Compound, Symmetry, Case, Functional, Result
Mg3FeO4, Pm-3m, -, r²SCAN+U, formation enthalpy -2.6 eV per atom
Al1 Pt1 Sm1, "Pnma, No. 62", (100) surface plane, r2SCAN, γ_surf 1.4 J m⁻²
B2 Fe8 Sb1, "P422, No. 89", -, r2SCAN, magnetic moment 1.8 μB/atom
In3 Pt2, "P-3m1, No. 164", (11-20) surface plane, r2SCAN, WF 4.6 eV
S2 Sc5 Se6, "Immm, No. 71", -, r²SCAN+rVV10, crystallographic density Dx 4.18 g cm⁻³; E_compound − E_competing phases 76 meV atom⁻¹; crystal binding energy relative to isolated atoms 5.23 eV per atom
Nb10 O23, "P-1, No. 2", "(001) surface plane, slab: large", "BEEF-vdW, on RPBE's structures", BEEF-vdW hydrogen adsorption energy E_ads 0.91 eV
Ca1 La1 Mg1 O6 Ta1, "Pc, No. 7", (110) surface plane, r2SCAN, γ_surf 1.4 J m⁻²
Ta9 Zn2, "P-1, No. 2", (001) surface plane, r2SCAN, adsorption energy of intact H2O (r²SCAN) -0.42 eV
K16 Mo7 O29, "Pm, No. 6", -, r2SCAN, volume 19 Å3/atom
Ni6Al2O9, R-3, -, HSE06, magnetic moment 0.0 μB/atom
Ba7 Bi3 Na1 Se3, "R3, No. 146", -, r2SCAN, magnetic moment 0.0 μB/atom
Dy6 Ni16 Si7, "Pmm2, No. 25", -, r2SCAN, bulk modulus K 139 GPa
Ba7 Co2 Nb2 O21 Ta3, "R-3m, No. 166", -, r2SCAN, bulk modulus K 150 GPa
Ca2SF2, P-3m1, -, r2SCAN, magnetic moment 0.0 μB/atom
B14 Cu14 Po1 S14 Se13, "P1, No. 1", -, r²SCANh, formation enthalpy -0.3 eV per atom
K6Ba6In5AlP12, P2/c, -, r²SCAN+rVV10, average surface energy of the equilibrium crystal shape 0.54 J m⁻²; Wulff area ratio A_{hkl}/A_total for the dominant form 30 %; flatness of the Wulff construction 1.22; elongation of the Wulff shape 1.14; Wulff shape sphericity Ψ 0.90; formation energy of a 5 nm nanoparticle -0.695 eV per atom